Al in place of Si at the interface of TiSi(001) on Si(111), 1.95×10¹⁴ per cm² by r2SCAN meta-GGA (remark: a nearly equal site gives another shift; the contact is strongly strained; an idealized interface; this method failed its lab check) → segregation energy from bulk Si -0.94 eV, energy of segregation to the interface from within TiSi -0.54 eV, partitioning energy (bulk TiSi minus bulk Si) -0.39 eV
Mg–CdSe (000-1) interface by r²SCAN with HSE06 band edges (remark: this method failed a lab check: a barrier's change between two contacts on one III–V crystal; this method failed a lab check: a barrier's change between two nitrides or other such compounds on Si or Ge) → n-SBH -0.23 eV, p-SBH 1.65 eV
TaSi2 (0001) (P6422)/AlAsO4 (0001) (P3121) interface by r²SCAN+rVV10 (remark: this method failed a lab check: work of separation) → work per unit area to separate the interface into two free surfaces 1.43 J/m2
film of CdSe (10-10) (P63mc) on V2O5 (001) (P21/m) by r²SCAN+rVV10 with HSE06 band edges → ΔE_v (film relative to the substrate) 2.22 eV, ΔE_c (film relative to the substrate) 0.84 eV